HfNi3 (P6_3/mmc, #194) (relaxed using the r2SCAN functional) was studied in r²SCAN + Boltzmann transport with a constant relaxation time (remark: this method missed its lab check on Hall coefficients for a constant mean free path; the mean Hall coefficient's sign depends on the scattering that is assumed; so anisotropic that a polycrystal's value can lie far from the mean), where its ordinary weak-field Hall coefficient at 295 K (negative if electron-like) (field along a) equals 24.3 ×10⁻¹⁰ m³/C, its ordinary weak-field Hall coefficient at 295 K (negative if electron-like) (field along c) equals 50.5 ×10⁻¹⁰ m³/C and its ordinary weak-field Hall coefficient at 295 K (negative if electron-like) (averaged over directions) equals 33.0 ×10⁻¹⁰ m³/C. C2LuNi (Amm2, #38) (r2SCAN-relaxed structure, a < b < c) was studied in LAK + Boltzmann transport with a constant mean free path (remark: the same calculation in r2SCAN missed its lab check; the lattice has imaginary phonons at 295 K in one or more functionals; a component's sign depends on the scattering that is assumed; so anisotropic that a polycrystal's value can lie far from the mean), where its ordinary weak-field Hall coefficient at 295 K (negative if electron-like) (field along a) equals 30.1 ×10⁻¹⁰ m³/C, its ordinary weak-field Hall coefficient at 295 K (negative if electron-like) (field along b) equals -2.59 ×10⁻¹⁰ m³/C, its ordinary weak-field Hall coefficient at 295 K (negative if electron-like) (field along c) equals -1.07 ×10⁻¹⁰ m³/C and its ordinary weak-field Hall coefficient at 295 K (negative if electron-like) (averaged over directions) equals 8.82 ×10⁻¹⁰ m³/C. BaSn (Cmcm, #63) (c < a < b setting) was studied in PBEsol + Boltzmann transport with electron-phonon scattering (remark: the same calculation in r2SCAN missed its lab check on Hall coefficients for a constant mean free path; so anisotropic that a polycrystal's value can lie far from the mean; the functionals disagree on the Hall coefficient's sign), where its ordinary weak-field Hall coefficient at 295 K (negative if electron-like) (field along a) equals 0.270 ×10⁻¹⁰ m³/C, its ordinary weak-field Hall coefficient at 295 K (negative if electron-like) (field along b) equals 37.5 ×10⁻¹⁰ m³/C, its ordinary weak-field Hall coefficient at 295 K (negative if electron-like) (field along c) equals -1.99 ×10⁻¹⁰ m³/C, its ordinary weak-field Hall coefficient at 295 K (negative if electron-like) (averaged over directions) equals 11.9 ×10⁻¹⁰ m³/C and its phonon-limited Hall mobility at 295 K (from the means over directions) equals 18 cm²/(V s). MgCu2-type Al2Sr (relaxed using the r2SCAN functional) was studied in r²SCAN + SOC + Boltzmann transport with a constant relaxation time (remark: the same calculation in r2SCAN missed its lab check on Hall coefficients for a constant mean free path), where its ordinary weak-field Hall coefficient at 295 K (negative if electron-like) equals 2.38 ×10⁻¹⁰ m³/C. Cu4NaSb2 (R-3m, #166) (relaxed using the r2SCAN functional) was studied in PBEsol + Boltzmann transport with a constant relaxation time (remark: the same calculation in r2SCAN missed its lab check on Hall coefficients for a constant mean free path; the mean Hall coefficient's sign depends on the scattering that is assumed; so anisotropic that a polycrystal's value can lie far from the mean; numerically unsure, as it hardly conducts in one direction), where its ordinary weak-field Hall coefficient at 295 K (negative if electron-like) (field along a) equals -4.71 ×10⁻¹⁰ m³/C, its ordinary weak-field Hall coefficient at 295 K (negative if electron-like) (field along c) equals 3.44 ×10⁻¹⁰ m³/C and its ordinary weak-field Hall coefficient at 295 K (negative if electron-like) (averaged over directions) equals -1.99 ×10⁻¹⁰ m³/C. ScIr3B (Pm-3m) (r2SCAN structure) was studied in r²SCAN + Boltzmann transport with a constant mean free path (remark: this method missed its lab check), where its ordinary weak-field Hall coefficient at 295 K (negative if electron-like) equals 0.377 ×10⁻¹⁰ m³/C. Al2LiPd (Fm-3m, #225) (relaxed using the r2SCAN functional) was studied in HSE06 + Boltzmann transport with a constant relaxation time (remark: the same calculation in r2SCAN missed its lab check on Hall coefficients for a constant mean free path), where its ordinary weak-field Hall coefficient at 295 K (negative if electron-like) equals 1.63 ×10⁻¹⁰ m³/C. C15 LaOs2 (relaxed using the r2SCAN functional) was studied in HSE06 + Boltzmann transport with a constant relaxation time (remark: the same calculation in r2SCAN missed its lab check on Hall coefficients for a constant mean free path), where its ordinary weak-field Hall coefficient at 295 K (negative if electron-like) equals 1.89 ×10⁻¹⁰ m³/C. Within HSE06 + Boltzmann transport with a constant relaxation time, ZrPd (Cmcm) (r2SCAN structure, axes a < c < b) (remark: the same calculation in r2SCAN missed its lab check on Hall coefficients for a constant mean free path; the lattice has imaginary phonons at 295 K in one or more functionals) is found to have an ordinary weak-field Hall coefficient at 295 K (negative if electron-like) (field along a) of -8.02 ×10⁻¹⁰ m³/C, an ordinary weak-field Hall coefficient at 295 K (negative if electron-like) (field along b) of -0.543 ×10⁻¹⁰ m³/C, an ordinary weak-field Hall coefficient at 295 K (negative if electron-like) (field along c) of -5.21 ×10⁻¹⁰ m³/C and an ordinary weak-field Hall coefficient at 295 K (negative if electron-like) (averaged over directions) of -4.59 ×10⁻¹⁰ m³/C. Within HSE06 + Boltzmann transport with a constant mean free path, L21 Cu2InTi (relaxed using the r2SCAN functional) (remark: the same calculation in r2SCAN missed its lab check) is found to have an ordinary weak-field Hall coefficient at 295 K (negative if electron-like) of -2.14 ×10⁻¹⁰ m³/C. As2BaPd2 (I4/mmm, #139) (relaxed using the r2SCAN functional) was studied in r²SCAN + Boltzmann transport with a constant relaxation time (remark: this method missed its lab check on Hall coefficients for a constant mean free path; a component's sign depends on the scattering that is assumed; so anisotropic that a polycrystal's value can lie far from the mean), where its ordinary weak-field Hall coefficient at 295 K (negative if electron-like) (field along a) equals 0.116 ×10⁻¹⁰ m³/C, its ordinary weak-field Hall coefficient at 295 K (negative if electron-like) (field along c) equals 1.98 ×10⁻¹⁰ m³/C and its ordinary weak-field Hall coefficient at 295 K (negative if electron-like) (averaged over directions) equals 0.737 ×10⁻¹⁰ m³/C. Within LAK + Boltzmann transport with a constant mean free path, β-Ni3Sb (Fm-3m) (r2SCAN structure) (remark: the same calculation in r2SCAN missed its lab check; the lattice has imaginary phonons at 295 K in one or more functionals) is found to have an ordinary weak-field Hall coefficient at 295 K (negative if electron-like) of 0.152 ×10⁻¹⁰ m³/C. Within HSE06 + Boltzmann transport with a constant relaxation time, fcc elemental lead (relaxed using the r2SCAN functional) (remark: the same calculation in r2SCAN missed its lab check on Hall coefficients for a constant mean free path; the mean Hall coefficient's sign depends on the scattering that is assumed) is found to have an ordinary weak-field Hall coefficient at 295 K (negative if electron-like) of -0.173 ×10⁻¹⁰ m³/C. Within r²SCAN + SOC + Boltzmann transport with a constant relaxation time, Sr5Sn3 (I4/mcm) (r2SCAN structure) (remark: the same calculation in r2SCAN missed its lab check on Hall coefficients for a constant mean free path; the structure isn't fully relaxed; its Fermi surface is small, so slight doping could change this greatly; a component's sign depends on the scattering that is assumed) is found to have an ordinary weak-field Hall coefficient at 295 K (negative if electron-like) (field along a) of -518 ×10⁻¹⁰ m³/C, an ordinary weak-field Hall coefficient at 295 K (negative if electron-like) (field along c) of -366 ×10⁻¹⁰ m³/C and an ordinary weak-field Hall coefficient at 295 K (negative if electron-like) (averaged over directions) of -467 ×10⁻¹⁰ m³/C. Within HSE06 + Boltzmann transport with a constant relaxation time, Ni5Sb2 (C2/m, #12) (crystal structure from r²SCAN, cell edges b, c, a in order of increasing length) (remark: the same calculation in r2SCAN missed its lab check on Hall coefficients for a constant mean free path; the mean Hall coefficient's sign depends on the scattering that is assumed) is found to have an ordinary weak-field Hall coefficient at 295 K (negative if electron-like) (averaged over directions) of 0.175 ×10⁻¹⁰ m³/C. Within PBEsol + Boltzmann transport with electron-phonon scattering, NaTl-type GaLi (remark: the same calculation in r2SCAN missed its lab check on Hall coefficients for a constant mean free path) is found to have an ordinary weak-field Hall coefficient at 295 K (negative if electron-like) of 58.8 ×10⁻¹⁰ m³/C and a phonon-limited Hall mobility at 295 K of 160 cm²/(V s). In2LiPt (Fm-3m, #225) (relaxed using the r2SCAN functional) was studied in LAK + Boltzmann transport with a constant relaxation time (remark: the same calculation in r2SCAN missed its lab check on Hall coefficients for a constant mean free path), where its ordinary weak-field Hall coefficient at 295 K (negative if electron-like) equals 2.11 ×10⁻¹⁰ m³/C. Within r²SCAN + Boltzmann transport with a constant relaxation time, La4Si4I3 (C2/m) (r2SCAN structure, axes b < c < a) (remark: this method missed its lab check on Hall coefficients for a constant mean free path; without dispersion, so weakly bound layers or chains may lie too far apart; may not be converged; so anisotropic that a polycrystal's value can lie far from the mean; numerically unsure, as it hardly conducts in one direction) is found to have an ordinary weak-field Hall coefficient at 295 K (negative if electron-like) (averaged over directions) of -2.02 ×10⁻¹⁰ m³/C. C16 NiZr2 (relaxed using the r2SCAN functional) was studied in r²SCAN + SOC + Boltzmann transport with a constant mean free path (remark: the same calculation in r2SCAN missed its lab check; the mean Hall coefficient's sign depends on the scattering that is assumed), where its ordinary weak-field Hall coefficient at 295 K (negative if electron-like) (field along a) equals 1.05 ×10⁻¹⁰ m³/C, its ordinary weak-field Hall coefficient at 295 K (negative if electron-like) (field along c) equals -1.37 ×10⁻¹⁰ m³/C and its ordinary weak-field Hall coefficient at 295 K (negative if electron-like) (averaged over directions) equals 0.241 ×10⁻¹⁰ m³/C. Hf9Ni11 (I4/m, #87) (relaxed using the r2SCAN functional) was studied in HSE06 + Boltzmann transport with a constant relaxation time (remark: the same calculation in r2SCAN missed its lab check on Hall coefficients for a constant mean free path), where its ordinary weak-field Hall coefficient at 295 K (negative if electron-like) (field along a) equals 3.14 ×10⁻¹⁰ m³/C, its ordinary weak-field Hall coefficient at 295 K (negative if electron-like) (field along c) equals 11.9 ×10⁻¹⁰ m³/C and its ordinary weak-field Hall coefficient at 295 K (negative if electron-like) (averaged over directions) equals 6.06 ×10⁻¹⁰ m³/C. A15 Nb3Te (relaxed using the r2SCAN functional) was studied in HSE06 + Boltzmann transport with a constant mean free path (remark: the same calculation in r2SCAN missed its lab check), where its ordinary weak-field Hall coefficient at 295 K (negative if electron-like) equals -3.17 ×10⁻¹⁰ m³/C. Within HSE06 + Boltzmann transport with a constant relaxation time, InLa2Pd2 (P4/mbm, #127) (relaxed using the r2SCAN functional) (remark: the same calculation in r2SCAN missed its lab check on Hall coefficients for a constant mean free path; the mean Hall coefficient's sign depends on the scattering that is assumed) is found to have an ordinary weak-field Hall coefficient at 295 K (negative if electron-like) (field along a) of 0.110 ×10⁻¹⁰ m³/C, an ordinary weak-field Hall coefficient at 295 K (negative if electron-like) (field along c) of 0.020 ×10⁻¹⁰ m³/C and an ordinary weak-field Hall coefficient at 295 K (negative if electron-like) (averaged over directions) of 0.080 ×10⁻¹⁰ m³/C. L12 Cu3Au (Pm-3m) (r2SCAN structure) was studied in PBEsol + Boltzmann transport with a constant relaxation time (remark: the same calculation in r2SCAN missed its lab check on Hall coefficients for a constant mean free path; the mean Hall coefficient's sign depends on the scattering that is assumed), where its ordinary weak-field Hall coefficient at 295 K (negative if electron-like) equals 0.164 ×10⁻¹⁰ m³/C. CuSiTi (Pnma, #62) (r2SCAN cell and atomic positions, with c > a > b) was studied in PBEsol + Boltzmann transport with a constant mean free path (remark: the same calculation in r2SCAN missed its lab check), where its ordinary weak-field Hall coefficient at 295 K (negative if electron-like) (field along a) equals 2.24 ×10⁻¹⁰ m³/C, its ordinary weak-field Hall coefficient at 295 K (negative if electron-like) (field along b) equals 5.64 ×10⁻¹⁰ m³/C, its ordinary weak-field Hall coefficient at 295 K (negative if electron-like) (field along c) equals 0.875 ×10⁻¹⁰ m³/C and its ordinary weak-field Hall coefficient at 295 K (negative if electron-like) (averaged over directions) equals 2.92 ×10⁻¹⁰ m³/C.